Calculated properties

Formula	Symmetry	System	Method	Remark	Result
BN	F-43m	-	GLLB-SC	-	hole mass (harmonic mean over directions) 0.896 m_e
Pt$_3$S$_4$	C2/m, #12	-	r2SCAN+rVV10	-	density 9.899 g/cm³; mean distance to the nearest neighbour 2.389 Å; lattice constant a 6.416 Å; lattice constant b 3.474 Å; lattice constant c 11.04 Å; β of the conventional cell 103.4 °
BaPdPO$_6$	P312, #149	-	GGA-PBEsol	-	volume 13.4 Å³/atom
Hf$_4$Ti$_2$SiGe$_3$	Amm2, #38	-1.2% [100] uniaxial strain	PBEsol+DMFT	-	largest lasting moment of a d shell in the paramagnet 0.337 μB; largest instantaneous moment of a d shell 1.647 μB; mass enhancement of the quasiparticles 1.171
TiSn$_3$SSe$_7$	Pm, #6	(001) plane strained biaxially by -1.6%	r2SCAN+rVV10	-	density of states within about 0.4 eV of the Fermi level 0.258 states/eV per atom; energy relative to the unstrained cell 4.983 meV/atom; mean in-plane stress, positive in tension -2.070 GPa
MgLaNi	C2/m, #12	at 2 GPa	BEEF-vdW	-	volume 22.9 Å³/atom
MnFeNi$_4$Ga$_2$	P4/mmm, #123	+1% [001] uniaxial strain	HSE	doubtful: it relaxed to a cell whose proportions differ from the given one's by over 8%	theoretical band gap 0.00 eV
LaSeO	Cmce, #64	at the lattice parameters of LaSO	GGA-PBEsol	-	onset of strong absorption (10 per μm) 1.737 eV; reflectance at 589 nm 32.14 %; refractive index at 589 nm 3.407; extinction coefficient at 589 nm 0.813; refractive index at 193 nm 2.330; extinction coefficient at 193 nm 1.410
NbCdI$_4$	C2/m, #12	-	vdW-DF-cx	-	formation energy -0.77 eV/atom
Sc$_5$RhPd$_4$	P4/mmm, #123	(100) plane strained biaxially by +2%	LAK	-	density of states within about 0.2 eV of the Fermi level 0.571 states/eV per atom
chalcopyrite MgGeAs$_2$	-	(100) plane strained biaxially by +2.4%	LDA	-	theoretical band gap 0.48 eV
MnFe3Ni3	R3m	-	SevenNet-0 (machine-learned potential)	-	lowest optical phonon at the zone centre (negative if imaginary) 25.56 cm⁻¹